Computed values

* zircon-type HfSiO₄, Na_{Hf}, 1 out of 6: HSE06 hybrid DFT (remark: doubtful: it includes the strain energy of another functional's geometry) substitution energy 14.74 eV
* ilmenite-type ZnGeO₃ in R-3, Se_{Ge}, 1 out of 8: r2SCAN meta-GGA substitution energy 5.14 eV
* LaCu2BiO2Te2 in P4mm, Mg substituting for Bi, 1 in 4: r²SCAN+rVV10 substitution energy -2.48 eV
* As1 Co2 Sc5 in Fmmm, P_{As}, 1 out of 4: GGA-PBEsol substitution energy -0.16 eV
* Ge3 Pd6 Sr2 in P31m, K_{Sr}, 1 out of 6: PET-OMAD-S (machine-learned potential) substitution energy 2.07 eV
* Ga1 Sr3 Zn3 in P-1, Cu_{Zn} (next to 2 Zn), 1 out of 12: GGA-PBEsol substitution energy 0.30 eV
* beta-cristobalite SiO₂ in I-42d, Pd_{Si}, 1 out of 16: r²SCAN+rVV10 substitution energy 11.44 eV
* Mg2 Si2 Y1 in P2/m, As_{Si}, 1 out of 12: PET-MAD-S 1.6 (machine-learned potential) substitution energy -0.68 eV
* Ba4Ir2O9 in P-3m1, Se substituting for O (6-fold site), 1 in 18: GGA-PBEsol substitution energy 3.09 eV
* rhombohedral BaBiO₃ in R-3, Y_{Bi} (site 1 of 2), 1 out of 6: r²SCAN+SOC substitution energy -7.35 eV
* Pd3CuGa2 in P4/mmm, Pt substituting for Cu, 1 in 4: r2SCAN meta-GGA substitution energy 0.11 eV
* Ni5 Si1 Ti1 in P4/mmm, Ag_{Ni} (12-fold site), 1 out of 20: GGA-PBEsol substitution energy 1.68 eV
* Ba1 O4 Sn1 Sr1 in Cmcm, La_{Sr}, 1 out of 6: r²SCAN+rVV10 (remark: doubtful: it includes the strain energy of another functional's geometry) substitution energy 0.29 eV
* Al4 Co1 Cu3 in P4/mmm, Si_{Al} (next to 6 Al and 8 Cu), 1 out of 16: r2SCAN meta-GGA substitution energy 1.22 eV
* Ca2PtAu in Fm-3m, Y substituting for Ca, 1 in 16: HSE06 hybrid DFT (remark: doubtful: it includes the strain energy of another functional's geometry) substitution energy -0.59 eV
* Mg2 Pd3 Si1 in R-3m, Al_{Si}, 1 out of 4: r²SCAN+SOC (remark: doubtful: it includes the strain energy of another functional's geometry) substitution energy 0.03 eV
* Ag1 Cu3 P4 Sr2 in C222, Ni_{Cu} (5-fold site), 1 out of 9: r²SCAN+rVV10 substitution energy -0.76 eV
* Mg9 Si5 in P6₃/m, Bi_{Mg} (11-fold site), 1 out of 18: r2SCAN meta-GGA substitution energy 1.59 eV
* B4 Ca1 V1 in P6/mmm, Nb_{V}, 1 out of 4: mBEEF substitution energy -0.20 eV
* Be1 Cd4 Te5 in Cm, S_{Te} (next to 1 Be), 1 out of 15: r2SCAN meta-GGA substitution energy -0.56 eV
* Pt4NiCu11 in Fmmm, Mg substituting for Cu (site 5 of 5), 1 in 22: r2SCAN meta-GGA substitution energy -0.96 eV
* Ge1 Si5 in P2, In_{Ge}, 1 out of 8: r2SCAN meta-GGA (remark: doubtful) substitution energy 1.28 eV
* Ag6 Ge1 O8 S1 in I4₁/amd, Mg_{Ag} (4-fold site), 1 out of 12: DFT-LDA (remark: doubtful: it includes the strain energy of another functional's geometry) substitution energy -3.78 eV
* S5 Se3 Ta1 W3 in Pm, vanadium-for-W substitution (next to 2 S and 4 Se), 1 out of 6: r²SCAN+D3(BJ) substitution energy -0.33 eV